Simulation summary

The chlorine-lithium pair (Cl<sub>O</sub>–Li<sub>Ga</sub>) in β-gallium(III) oxide (charge 0, spin 1/2, on the Ga site with 4 O at a mean 1.84 Å and the O site with 3 Ga at a mean 1.91 Å, about C1 symmetry, nucleus: Ga with 4 O at 1.83 to 1.86 Å, 3.22 Å from the atom with the most spin) was studied in DD-PBE0 on HSE06 geometries (remark: the sign means little, as η is near 1), where its ⁶⁹Ga quadrupolar coupling constant C<sub>Q</sub> equals 16.2 MHz.
beryllium-doped InAlP<sub>2</sub> (P-4m2) containing 6.8×10²⁰ cm⁻³ of substitutional Be_Al (6.25% of that sublattice) (chemically ordered alloy, periodic neutral impurities, r2SCAN lattice of the undoped host, spin-orbit coupling neglected) was studied in LAK on r2SCAN geometries (remark: not checked against measurements), where its valence band maximum minus Fermi energy for the pristine crystal with an equal number of holes in the rigid-band picture equals 0.201 eV and its DOS(E<sub>F</sub>) of the pristine host under equivalent rigid-band hole doping equals 7e+21 per eV per cm³.
Within PBE0-D3(BJ)/SMD//B3LYP-D4, the oxidative attack of aqueous H<sub>2</sub>O<sub>2</sub>, together with HCl, on the Si–Ge bond of the SiGe model cluster Si(GeH<sub>3</sub>)<sub>3</sub>-GeH<sub>3</sub> (3 additional explicit water molecules, 1 M preassociated etchant, single-step oxidation) (remark: this method missed its lab check; the change with temperature is unreliable; ωB97M-V's barriers for Ge and SiGe are far above those from measured etch rates) is found to have a base-10 logarithm of the per-bond Eyring rate in s⁻¹ at 80 °C and a pre-associated etchant concentration of 1 mol L⁻¹ of -8.6.
An O atom (neighbours Ga at 1.82 Å (which has 4 O), Zn at 2.01 Å (4 O), In at 2.28 Å (5 O), In at 2.46 Å (6 O); 3.28 Å from the defect) at an O vacancy (charge +2; the missing O was bonded to 3 In; nearest metals In at 2.3 Å, In at 2.4 Å, In at 2.5 Å, Zn at 3.2 Å and In at 3.4 Å) in amorphous In-Ga-Zn oxide (In:Ga:Zn = 2:1:2) was studied in r2SCAN ΔSCF (remark: not checked against measurements; a learned potential made the glass; includes a lasting rearrangement of the glass; without the cell's charged background, about 0.2 eV higher per unit of positive charge), where its ΔE<sub>B</sub>(O 1s) with respect to the pristine-film O average equals 0.37 eV.
Within DFT-r2SCAN, the magnesium-hydrogen pair (Mg<sub>C</sub>–H<sub>i</sub>) in carbon in Fd-3m (overall spin moment 2 μB when the defect charge is +1, 1 μB when it is 0) (remark: such values missed their lab check) is found to have a lattice relaxation energy in charge state +1, starting from the relaxed structure of charge state 0 of 0.15 eV, a Huang–Rhys factor for lattice relaxation after the charge-state change 0 → +1, evaluated in charge state +1 of 2.5, an effective vibrational quantum ħΩ at charge +1 along the generalized coordinate Q between charge states +1 and 0 of 62 meV, an effective vibrational quantum ħΩ at charge 0 along the generalized coordinate Q between charge states +1 and 0 of 63 meV and a photoluminescence linewidth at 0 K for recombination of a valence-band hole with the defect in charge state 0 of 0.21 eV.
B on Si's site with added H near the interface of nitrided SiO2 on 4H-SiC(11-20) (1.9 Å into the 4H-SiC from interface 1) was studied in TASK (remark: one site in one model; one charge is only metastable; its depth differs with its charge; the same calculation in HSE06 missed its lab check), where its (0/-2) charge transition level above the VBM of 4H-SiC equals 3.41 eV and its (-1/-2) charge transition level above the VBM of 4H-SiC equals 3.47 eV.
Within ωB97M-V//ωB97X-D3(BJ), the gas-phase ligand exchange Cu(dmap)2 + SiH(CH3)3 → CuH(dmap) + Si(CH3)3(OCH(CH2N(CH3)2)(CH3)) (dmap: 1-dimethylamino-2-propoxide) (remark: not checked against measurements) is found to have an enthalpy of reaction at 298 K of 34.7 kJ mol⁻¹, a reaction Gibbs energy Δ<sub>r</sub>G at 100 °C and 1 bar of 20.9 kJ mol⁻¹, a reaction Gibbs energy Δ<sub>r</sub>G at 200 °C and 1 bar of 17.4 kJ mol⁻¹, a reaction Gibbs energy Δ<sub>r</sub>G at 300 °C and 1 bar of 13.9 kJ mol⁻¹ and a reaction Gibbs energy Δ<sub>r</sub>G at 400 °C and 1 bar of 10.4 kJ mol⁻¹.
Within DFT-PBEsol, a Cu cluster with 5 atoms on θ-TaN(0001), the next N sites being fully occupied by NH (lowest-energy structure found, unreacted with the surface) (remark: the same calculation in r2SCAN+rVV10 missed its lab check; rests on an intact structure that is metastable against reacting with the surface; an idealized termination) is found to have an energy required to break up into separate 3- and 2-atom clusters on the surface of 0.99 eV.
the reaction Ir(hfac)(CO)2* → Ir(hfac)(CO)* + CO* on Ir(211) precovered with 7.7 CO per nm² (1.82 nm² cell, hfac: hexafluoroacetylacetonate) was studied in harmonic transition-state theory on r2SCAN+rVV10//rev-vdW-DF2 (remark: the same calculation in rev-vdW-DF2 missed its lab check on clean surfaces' barriers; may be too fast, as any rise to the separated fragments isn't counted), where its log₁₀ of the reaction probability per gas-surface collision at 300 °C, without blocking by the layer equals 0.0.
An N atom (bonded to 2 H and C, and to Al of the surface; donating an H bond to O) of intact adsorbed (3-aminopropyl)triethoxysilane on a-Al<sub>2</sub>O<sub>3</sub> functionalized with OH at 7.2 groups/nm² (adsorption density 0.45 nm⁻²) was studied in r2SCAN on r2SCAN+rVV10 geometries (remark: one small patch, and a learned potential made the glass; the surface is metastable, as it has a lower form), where its Q<sub>Bader</sub> of N (ground state) equals -1.32 e, its net Bader charge of the core-ionized nitrogen atom, core-hole charge included equals -1.30 e and its ΔN<sub>Bader</sub> of the adsorbate (core-hole state minus ground state, overestimates charge transfer) equals 0.12.
the aqueous cleavage of the Hf-O bond of Hf(OH)3-OY(OH)2(H2O) (a cluster model of doped or mixed HfO2) by HF with H3O⁺ (3 further explicit waters, etchant at 1 mol/L, its parts already together, a path on which the metal first binds the new group) was studied in ωB97M-V/SMD//B3LYP-D4 (remark: this method missed its lab check; the metal has fewer neighbors than in many solids, so may react far more easily than its film; the metal may hold too few waters; ωB97M-V's barriers on metals are below measured ones; forms with a further bridge, which can be much lower, were left out), where its base-10 logarithm of the per-bond Eyring rate in s⁻¹ at 25 °C and a pre-associated etchant concentration of 1 mol L⁻¹ equals 3.7.
A lithium dopant on a scandium site in cubic scandia (8a site, CN = 6 (O), d<sub>avg</sub> = 2.12 Å) was studied in DD-RSH-CAM (remark: this charge state isn't settled), where its nearest-neighbor Li-O distance (charge state +4) equals 1.83 Å and its off-centre displacement of the Li atom at charge +4 equals 1.01 Å.